First-principles data

Calculations on tetragonal intermetallic ScCr4Fe8 (I4/mmm) with PBEsol yield a magnetization M of 0.51 μB per atom.
With r2SCAN, we obtain for orthorhombic CsCuHfSe2S (Cmcm) a magnetization M of 0.00 μB per atom.
Calculations on hexagonal yttrium rhodium arsenide (YRhAs) (P-62m) with r2SCAN yield a magnetization M of 0.00 μB per atom.
With PBE, we obtain for orthorhombic potassium iron chloride (KFeCl3) (Pnma) a magnetization M of 0.00 μB per atom.
Calculations on monoclinic strontium holmium tungsten oxide (Sr2HoWO6) (C2/m) with r²SCAN+U (remark: 4f moments left out) yield a magnetization M of 0.00 μB per atom.
Calculations on BIBO (BiBO) with r2SCAN yield a magnetization M of 0.00 μB per atom.
With PBE, we obtain for hexagonal intermetallic Li2Sc5Ag (P-6m2) a magnetization M of 0.00 μB per atom.
With PBE0, we obtain for monoclinic magnesium metaborate (C2) a magnetization M of 0.00 μB per atom.
Calculations on hexagonal Na4CrSe2Br3 (P63/mmc) with r²SCAN+rVV10 (remark: the magnetic order is undecided) yield a magnetization M of 0.30 μB per atom.
Calculations on hexagonal ordered W0.75Mo0.25C (P-6m2) with PBE yield a magnetization M of 0.00 μB per atom.
With r²SCAN+U, we obtain for Ruddlesden-Popper K3Mn2F7 a magnetization M of 0.00 μB per atom.
Calculations on W4CoC2P2 (P-4m2) with r2SCAN yield a magnetization M of 0.00 μB per atom.
With r²SCAN+U, we obtain for triclinic barium chromium fluoride (Ba2CrF6) (P-1) a magnetization M of 0.00 μB per atom.
Calculations on monoclinic LiMo2BO8 (Pc) with r2SCAN yield a magnetization M of 0.00 μB per atom.
With r2SCAN, we obtain for tetragonal intermetallic Li2LaAg2 (I4/mmm) a magnetization M of 0.00 μB per atom.
With r2SCAN, we obtain for Mn3Al (P21) a magnetization M of 0.00 μB per atom.
With PBE, we obtain for monoclinic lead thiosilicate (P21) a magnetization M of 0.00 μB per atom.
Calculations on Mo2NiOsP2 (P-62m) with r2SCAN yield a magnetization M of 0.00 μB per atom.
With r2SCAN, we obtain for tetragonal intermetallic Y3Tl2 (P4/mbm) a magnetization M of 0.00 μB per atom.
Calculations on YHfF7 (Ama2) with r2SCAN yield a magnetization M of 0.00 μB per atom.
Calculations on monoclinic lithium strontium manganese nitride (Li3Sr2MnN4) (C2/c) with r2SCAN yield a magnetization M of 0.00 μB per atom.
Calculations on tetragonal lanthanum actinium platinum germanide (LaAcPt2Ge6) (P4mm) with r2SCAN yield a magnetization M of 0.00 μB per atom.
With r²SCAN+rVV10, we obtain for monoclinic actinium tin bromide (AcSn2Br7) (C2/c) a magnetization M of 0.00 μB per atom.
With r2SCAN, we obtain for rhombohedral lanthanum platinum cadmium arsenide (La6Pt3Cd2As7) (R3m) a magnetization M of 0.00 μB per atom.
Calculations on orthorhombic rubidium chromium zirconium fluoride (RbCrZrF7) (Amm2) with r²SCAN+U yield a magnetization M of 0.00 μB per atom.
With r2SCAN, we obtain for trigonal LiLu2NS2 (P-3m1) a magnetization M of 0.00 μB per atom.
Calculations on rhombohedral cesium lutetium oxide (CsLuO2) (R-3m) with r²SCAN+rVV10 yield a magnetization M of 0.00 μB per atom.
With vdW-DF3-opt2, we obtain for rhombohedral Ge2SbTe2 (R3m) a magnetization M of 0.00 μB per atom.
Calculations on orthorhombic iron(II) chromate (Cmcm) with r²SCAN+U yield a magnetization M of 0.67 μB per atom.
Calculations on PbNi(SeO3)2 (Cmc21) with r²SCAN+U yield a magnetization M of 0.00 μB per atom.
With r2SCAN, we obtain for FeCo2P (I-4) a magnetization M of 1.21 μB per atom.
Calculations on NiAs-type cobalt(II) selenide (P63/mmc) with r²SCAN+rVV10 yield a magnetization M of 0.69 μB per atom.